Calculated properties

PET-OMAD-S (machine-learned potential) predicts that TaRhAl₅ in P4/mmm has a frequency of the lowest Γ-point optical mode (negative values denote imaginary frequencies) of 118.5 cm-1.

SevenNet-l3i5 (machine-learned potential) gives Ru₄NiAl₅ in C2/m a frequency of the lowest Γ-point optical mode (negative values denote imaginary frequencies) of 118.3 cm-1.

GFN1-xTB (tight binding) gives hcp Ru a frequency of the lowest Γ-point optical mode (negative values denote imaginary frequencies) of 157.6 cm-1.

PET-OMat-S (machine-learned potential) predicts that BaHgP in P6₃/mmc (remark: doubtful: it relaxed to a cell whose proportions differ from the given one's by over 8%) has a frequency of the lowest Γ-point optical mode (negative values denote imaginary frequencies) of 39.14 cm-1.